Zr2NbIn, (110) film, about 12 Å thick by rev-vdW-DF2 => near-Fermi-level density of states (DOS, window half-width ≈ 0.2 eV) 1.128 states/eV per atom
Zr3RhN (Cmcm) by DFT-r2SCAN => near-Fermi-level density of states (DOS, window half-width ≈ 0.2 eV) 0.542 states/eV per atom
hexagonal La2RuCo3 (P6_3/mmc, No. 194), (10-10)-oriented surface, thickness t = 4.4 Å by DFT-HSE06 => near-Fermi-level density of states (DOS, window half-width ≈ 0.2 eV) 0.432 states/eV per atom, spin polarisation near the Fermi level 35.24 %, maximum spin magnetic moment on a single atom 2.007 Bohr magnetons
tetragonal Pt2Ni (I4/mmm, No. 139) by N12 => near-Fermi-level density of states (DOS, window half-width ≈ 0.2 eV) 1.388 states/eV per atom, ⟨vF⟩ 3.574 10⁵ m/s, spin polarisation near the Fermi level -37.70 %, maximum spin magnetic moment on a single atom 0.739 Bohr magnetons
orthorhombic Zr2Co2Al (Immm, No. 71), (010)-oriented surface, thickness t = 7.8 Å by DFT-PBEsol => near-Fermi-level density of states (DOS, window half-width ≈ 0.2 eV) 0.724 states/eV per atom
BaInP (Pnma), (100) surface, 11.4 Å film by optB88-vdW => near-Fermi-level density of states (DOS, window half-width ≈ 0.2 eV) 0.440 states/eV per atom
ScNbB3 (Cmcm), (001) surface, 10.9 Å film by optPBE-vdW => near-Fermi-level density of states (DOS, window half-width ≈ 0.2 eV) 0.419 states/eV per atom
Co5Te6, (10-11) film, roughly 11 Å in thickness, outermost Te sites occupied by S by DFT-HSE06 => near-Fermi-level density of states (DOS, window half-width ≈ 0.2 eV) 0.312 states/eV per atom
tetragonal IrAu8 (I4/mmm, No. 139), (110)-oriented surface, thickness t = 6.1 Å by r2SCAN+SOC => near-Fermi-level density of states (DOS, window half-width ≈ 0.2 eV) 0.583 states/eV per atom
Mg3HfPd4 (P4/mmm), (110) surface, 9.2 Å film by WC => near-Fermi-level density of states (DOS, window half-width ≈ 0.2 eV) 0.485 states/eV per atom
tetragonal ordered Zr0.2Ti0.8Fe (P4/mmm, No. 123), (110)-oriented surface, thickness t = 8.4 Å by DFT-HSE06 => near-Fermi-level density of states (DOS, window half-width ≈ 0.2 eV) 0.557 states/eV per atom
orthorhombic TaNi2Te2 (Pnma, No. 62), sheet, thickness of 2 layers by r2SCAN+rVV10 => near-Fermi-level density of states (DOS, window half-width ≈ 0.2 eV) 0.475 states/eV per atom
monoclinic AuZn5 (P2_1/m, No. 11), (010)-oriented surface, thickness t = 8.0 Å by DFT-HSE06 => near-Fermi-level density of states (DOS, window half-width ≈ 0.2 eV) 0.224 states/eV per atom
cubic tungsten (W) (Pm-3n, No. 223), (110)-oriented surface, thickness t = 15.1 Å by DFT-PBEsol => near-Fermi-level density of states (DOS, window half-width ≈ 0.2 eV) 0.780 states/eV per atom
tetragonal Sc2PtSn (P4/mmm, No. 123), (110)-oriented surface, thickness t = 6.9 Å by vdW-DF => near-Fermi-level density of states (DOS, window half-width ≈ 0.2 eV) 0.580 states/eV per atom
rhombohedral Ti4CuAl3 (R3m, No. 160), (11-20)-oriented surface, thickness t = 4.3 Å by DFT-HSE06 (remark: doubtful: the k-mesh, or the interpolation on it, may be too coarse) => near-Fermi-level density of states (DOS, window half-width ≈ 0.2 eV) 0.576 states/eV per atom
orthorhombic Cr2Te2BrI (Pmm2, No. 25) by HSE06+D3(BJ) => near-Fermi-level density of states (DOS, window half-width ≈ 0.2 eV) 0.101 states/eV per atom, spin polarisation near the Fermi level 70.57 %, maximum spin magnetic moment on a single atom 3.325 Bohr magnetons
tetragonal YScAgCu (P4mm, No. 99), (110)-oriented surface, thickness t = 7.2 Å by DFT-PBEsol => near-Fermi-level density of states (DOS, window half-width ≈ 0.2 eV) 0.899 states/eV per atom
WAl, (001) film, t_film ≈ 12 Å, surface ∥ parent {100}_cubic, outermost Al → Pt by DFT-HSE06 => near-Fermi-level density of states (DOS, window half-width ≈ 0.2 eV) 0.540 states/eV per atom
tetragonal La2Cr2CSi2 (I4/mmm, No. 139), (100)-oriented surface, thickness t = 4.0 Å by DFT-r2SCAN => near-Fermi-level density of states (DOS, window half-width ≈ 0.2 eV) 0.221 states/eV per atom, spin polarisation near the Fermi level 98.77 %, maximum spin magnetic moment on a single atom 3.039 Bohr magnetons
Mg4CuZn (I422), (100) surface, 13.1 Å film by DFT-HSE06 => near-Fermi-level density of states (DOS, window half-width ≈ 0.2 eV) 0.353 states/eV per atom
Mg3Y2Au4, (10-10) film, about 8 Å thick (on the ordered crystal's own axes), with Pd for the outermost Au by DFT-PBEsol => near-Fermi-level density of states (DOS, window half-width ≈ 0.2 eV) 0.553 states/eV per atom
trigonal Pt4Cu3Al3 (P3m1, No. 156), (11-20)-oriented surface, thickness t = 6.2 Å by WC (remark: doubtful) => near-Fermi-level density of states (DOS, window half-width ≈ 0.2 eV) 0.393 states/eV per atom
antifluorite potassium hexabromoiridate(IV), (111)-oriented surface, thickness t = 11.7 Å by DFT-r2SCAN => near-Fermi-level density of states (DOS, window half-width ≈ 0.2 eV) 0.993 states/eV per atom